DFT results

Calculations on the RuAl(100) surface reaction RuCl2(CO)3* → RuCl(CO)3* + Cl* (Al-terminated slab, 14.9 at./nm² of preadsorbed Al) (supercell area of 1.07 nm²) with harmonic transition-state theory on optB88-vdW//rev-vdW-DF2 (remark: the same calculation in rev-vdW-DF2 missed its lab check on clean surfaces' barriers; the layer is metastable; a lower path, on which other bonds change too, may exist; may be too fast, as any rise to the separated fragments isn't counted) yield a log10 of the probability of reaction per surface impingement from the gas at 300 °C of 0.0.

With r2SCAN ΔSCF, we obtain for Li on Al's site next to Sc on Al's site in wurtzite AlN (P63mc) (charge -2, atom: Li with 4 N at 2.00 to 2.06 Å, part of the defect) (remark: such values missed their lab check, which had only other elements) a Li 1s binding energy minus that of lithium substituting for aluminum in charge state -2 of 0.07 eV, an initial-state contribution to the Li 1s core-level shift relative to substitutional Li on the Al site in charge state -2 of 0.11 eV and a final-state contribution to the Li 1s core-level shift relative to Li on the Al site in charge state -2 of -0.04 eV.

With RPBE on rescaled r2SCAN geometries, we obtain for a free-standing 1.88 nm thick (001) film of IrSi (Pnma) (24 atomic layers, both faces Si-terminated and cut 0.89 Å above the next Ir layer, 300 K, current along [100]) (remark: not checked against measurements) a ballistic conductance per unit width at E − EF = -0.2 eV of 4.21 G₀/nm, a ballistic conductance per unit width at E − EF = -0.1 eV of 4.57 G₀/nm, a ballistic conductance per unit width at E − EF = +0.1 eV of 3.30 G₀/nm and a ballistic conductance per unit width at E − EF = +0.2 eV of 3.37 G₀/nm.

With DFT-HSE06, we obtain for As on C's site next to interstitial C in C (Fd-3m) (charge 0, spin 1/2, about Cs symmetry, nucleus: C with 4 C at 1.45 to 1.58 Å, 2.22 Å from the atom with the most spin, mean of 2 alike) (remark: its atoms moved far from the named sites) a ¹³C hyperfine tensor eigenvalue with the smallest absolute value of 60.3 MHz, a ¹³C hyperfine tensor eigenvalue with the second-largest absolute value of 61.4 MHz, a ¹³C hyperfine tensor eigenvalue with the largest absolute value of 77.4 MHz and a core-polarization contribution to the ¹³C isotropic hyperfine coupling constant of -3.99 MHz.

With PBEsol ΔSCF on HSE06 geometries, we obtain for a C atom (bonded to 3 Si at 1.78 to 1.79 Å; 1.9 Å from the defect's centre; 6.4 Å into the 4H-SiC from the interface at the Si face (0001) of 4H-SiC) at a Si vacancy (charge -2; 5.8 Å into the 4H-SiC from the interface at the Si face (0001) of 4H-SiC) in a stack of SiO2 on the polar faces of 4H-SiC (remark: atoms' shifts narrowly missed their lab check; one small model of the interface) a ΔBE (C 1s, same atom, with defect minus without) of -2.43 eV, a ΔEB^initial(C 1s) vs. the same atom without the defect of -2.25 eV and a final-state relaxation contribution to the C 1s BE shift vs. the same atom with no defect of -0.18 eV.

With BEEF-vdW on rev-vdW-DF2 geometries, we obtain for an ordered monolayer of the phosphonic acid C4H11O3P (R-PO(OH)2 → RPO3H* + ½ H2, R = butyl) on bare (110)-oriented NiAl surface (remark: not checked against measurements; a small difference, which magnifies errors) a differential reaction energy per molecule from 3.46 to 4.33 molecules/nm² (negative = favorable) of -2.5 eV.

With rev-vdW-DF2, we obtain for CH2C(CH2)N adsorbed on Hf/N-terminated HfN(100) (remark: this method missed its lab check) a formation energy (gas-phase references: CH4, NH3, H2) of 2.12 eV.

Calculations on an O atom (bonded to 1 Ga and 2 Zn at 1.80 to 1.94 Å) (the lower in coupling of 2 such) in amorphous Ga-Zn oxide (Ga:Zn = 1:1) (defect-free, quenched sample 7) with r2SCAN with semicore states (remark: such values missed their lab check; a learned potential made the glass) yield a NQCC C_Q for ¹⁷O of 3.76 MHz.

Calculations on the vapor-phase conversion of YCl3 and SiH2Cl2 into YHCl2 and SiHCl3 by exchange of ligands with ωB97X-D3(BJ) yield an entropy of reaction at 298 K and 1 bar of 8.2 J/(mol K) and a ΔZPE_rxn of -7.6 kJ mol⁻¹.

With PBEsol on r2SCAN geometries, we obtain for beryllium impurity atoms dissolved in titanium disilicide (Cmcm) (element-rich limits at μi = μi(pure element) or where a vacancy formation energy reaches zero, other compounds neglected) (remark: not checked against measurements) an equilibrium interstitial diffusion activation energy Q in the Ti-rich limit, measured from its lowest-energy site of 4.93 eV and an equilibrium interstitial diffusion activation energy Q in the Si-rich limit, measured from its lowest-energy site of 3.92 eV.

With DD-r2SCAN, we obtain for H_i-V_In in IGZO (P2/m) (cation-ordered structure, In site coordinated by 6 O, average distance 2.19 Å, total magnetic moment 1 μB for q = +1 and 0 μB for q = 0) (remark: one charge is never the lowest (negative U); such barriers missed their lab check, and real ones can be far lower) a classical electron capture barrier at charge +1 from the configuration coordinate diagram of 0.03 eV, a Marcus barrier for electron capture in charge state +1 of 0.04 eV and a Marcus barrier height for hole trapping at the defect with charge 0 of 0.03 eV.

With DD-r2SCAN, we obtain for V_O-C_O in α-aluminum oxide (R-3c) (μ_tot(q = +3) = 1 μB, μ_tot(q = +2) = 0 μB) (remark: it has rearranged away from the named sites; one charge is never the lowest (negative U)) a configuration coordinate displacement ΔQ for the +3/+2 transition of 1.73 amu^½ Å and a largest shift in atomic position between the relaxed +3 and +2 charge states of 0.22 Å.